AsPSiZn [#9]
functional: r²SCAN
single-crystal elastic constant C46: -0.5 GPa

Rh-Pt compound RhPt4 [#166]
functional: r²SCAN
NN Rh–Pt separation: 2.72 Å
shortest Pt–Pt distance: 2.77 Å

Ba3ClH5 [#63]
functional: r²SCAN
mh* (∥ a): 0.58 m_0
m*h,∥c: 0.76 m_0
hole effective mass along b: 4.6 m_0

CoCu2O6Se [#2]
functional: r²SCAN+U shifted to the HSE06 gap
calculated onset–gap separation (E_onset − E_gap): 0.09 eV
optical absorption edge at 10 μm⁻¹ (direct transitions only): 2.18 eV
direct optical absorption coefficient α at λ = 589 nm: 2.8 per μm
ideal solar conversion efficiency of a 0.5 micron thick PV cell without phonon-assisted absorption: 20.2 %

Zn-Ga compound Zn13Ga3 [#38]
functional: r²SCAN
Zn 3d partial density of states at the Fermi level per eV per Zn atom: 0.006
Ga 4s partial density of states at the Fermi level per eV per Ga atom: 0.036
Ga 4p partial density of states at the Fermi level per eV per Ga atom: 0.38

C12H10ClNO2Ru [#2]
functional: r²SCAN+rVV10
mh* (3° from a): 12 m_0
m*h (12° off [1−1−1]): 40 m_0

C14H10O2 [#2]
functional: r²SCAN+rVV10
single-crystal elastic constant C11: 17.2 GPa
single-crystal elastic constant C12: 7.3 GPa
single-crystal elastic constant C13: 10.4 GPa
single-crystal elastic constant C22: 22.4 GPa
single-crystal elastic constant C23: 11.7 GPa
single-crystal elastic constant C33: 16.4 GPa

CuIrF6 (copper iridium fluoride) [#15]
functional: r²SCAN+U
ΔHf: -1.75 eV/atom

B6Ba7IrO18 [#148]
functional: r²SCAN
calculated energy band gap: 0.56 eV

K2TlF3 (potassium thallium fluoride) [#12]
functional: r²SCAN
NN K–F separation: 2.64 Å
NN Tl–F separation: 2.76 Å

SrNiIrAs2 (strontium nickel iridium arsenide) [#119]
functional: r²SCAN
absorptive part of the interband relative permittivity at 0.5 eV: 41
absorptive part of the interband relative permittivity at 0.75 eV: 29
absorptive part of the interband relative permittivity at 1 eV: 22
absorptive part of the interband relative permittivity at 1.25 eV: 18
absorptive part of the interband relative permittivity at 1.5 eV: 13
absorptive part of the interband relative permittivity at 2 eV: 9.9

C12H15NO4S [#2]
functional: HSE06
calculated energy band gap: 4.27 eV

ZrRh4Zn2Si [P4/mmm]
functional: r²SCAN
electronic density of states at the Fermi level N(EF): 0.19 per eV per atom

Ba-Ag-Al compound BaAg4Al6 [#187]
functional: r²SCAN
main component Vzz of the EFG tensor at Ba: -5.54 ×10²¹ V/m²
electric field gradient asymmetry η at the barium nucleus: 0.00
Ba NQCC (absolute value): 31.6 MHz
highest nuclear quadrupole resonance frequency of barium: 15.8 MHz

Sc4NiZnGa2 [R-3m]
functional: r²SCAN
average Bader volume of Sc: 11.8 Å³
average Bader volume of Ni: 22.6 Å³
average Bader volume of Zn: 21.9 Å³
average Bader volume of Ga: 25.5 Å³

MgFeCrO4 (magnesium iron chromium oxide) [#91]
functional: r²SCAN+U
average QTAIM charge of Mg: 1.75 e
average QTAIM charge of Fe: 1.91 e
average QTAIM charge of Cr: 1.86 e
average QTAIM charge of O: -1.38 e

Ti3Ta2Ge3 (titanium tantalum germanide) [#193]
functional: r²SCAN
free-carrier plasma frequency: 2.49 eV
rms band velocity at the Fermi level: 2.44 ×10⁵ m/s
product of electrical resistivity ρ and carrier mean free path λ: 22.3 ×10⁻¹⁶ Ω m²
lowest plasma frequency ωp: 1.82 eV
maximum Drude plasma frequency: 3.47 eV
ρ × λ (best axis): 14.6 ×10⁻¹⁶ Ω m²

RbYMnTe3 (rubidium yttrium manganese telluride) [#63]
functional: r²SCAN
⟨μ_spin(Mn)⟩ including induced moments: 4.9 Bohr magnetons

Na3CrV2Se6 [C2/m]
functional: r²SCAN
onset of opposite-spin states below the top of the valence band: 0.30 eV
conduction band edge splitting ΔEc between spin channels: 1.11 eV

HKO8P2Zr [#13]
functional: r²SCAN
ratio of bulk to shear moduli (K/G): 1.90
longitudinal elastic wave velocity (vl): 5.42 km s⁻¹
transverse speed of sound: 3.01 km s⁻¹
Debye sound velocity vD: 3.35 km s⁻¹
θ_Debye: 409 K
κL,min: 1.1 W/mK

Co-Pt-Ga compound CoPtGa2 [#123]
functional: r²SCAN
absorptive part of the interband relative permittivity at 0.5 eV: 18
absorptive part of the interband relative permittivity at 0.75 eV: 17
absorptive part of the interband relative permittivity at 1 eV: 19
absorptive part of the interband relative permittivity at 1.25 eV: 16
absorptive part of the interband relative permittivity at 1.5 eV: 12
absorptive part of the interband relative permittivity at 2 eV: 12

Ca-Sc-Co compound CaSc2Co9 [#166]
functional: r²SCAN
main component Vzz of the EFG tensor at Ca: 2.60 ×10²¹ V/m²
electric field gradient asymmetry η at the calcium nucleus: 0.00
Ca NQCC (absolute value): 2.57 MHz
highest nuclear quadrupole resonance frequency of calcium: 0.550 MHz
main component Vzz of the EFG tensor at Sc: 0.87 ×10²¹ V/m²
electric field gradient asymmetry η at the scandium nucleus: 0.00

P2Se6Te [#146]
functional: r²SCAN+rVV10
bandgap pressure coefficient αP: -49.4 meV/GPa
calculated ∂Eg/∂(ln V): 0.89 eV
calculated logarithmic volume derivative of the minimum direct bandgap: 1.26 eV
bulk modulus: 18.1 GPa

ScZrAg6 [Pmm2]
functional: r²SCAN
real dielectric function ε1(633 nm): -2.7
imaginary part of the dielectric function at 633 nm: 17

BaSr2WN4 (barium strontium tungsten nitride) [#31]
functional: r²SCAN
mh* (∥ a): 1.1 m_0
m*h,∥c: 4.0 m_0
hole effective mass along b: 11 m_0

Zr-Ni-In compound Zr2Ni3In5 [#36]
functional: r²SCAN
V/N: 18.4 Å^3/atom

Br7Mn3S [#143]
functional: r²SCAN+U+rVV10
magnetic moment: 1.09 μ_B/atom

Hf-Zr-Ni compound Hf2ZrNi9 [#123]
functional: r²SCAN
average Bader volume of Hf: 11.9 Å³
average Bader volume of Zr: 11.9 Å³
average Bader volume of Ni: 12.9 Å³

Zn-Ga-Al compound ZnGa5Al4 [#12]
functional: r²SCAN
electronic density of states at the Fermi level N(EF): 0.36 per eV per atom

Na3YSc2Te6 (sodium yttrium scandium telluride) [#12]
functional: r²SCAN+rVV10
V/N: 29.4 Å^3/atom

Ce9YO20 (cerium yttrium oxide) [#2]
functional: r²SCAN
Ce 5d partial density of states at the Fermi level per eV per Ce atom: 0.019
Ce 4f partial density of states at the Fermi level per eV per Ce atom: 0.16
Y 4d partial density of states at the Fermi level per eV per Y atom: 0.045
O 2p partial density of states at the Fermi level per eV per O atom: 0.68

Cl5NbRb2S [#107]
functional: r²SCAN+rVV10
calculated energy band gap: 2.05 eV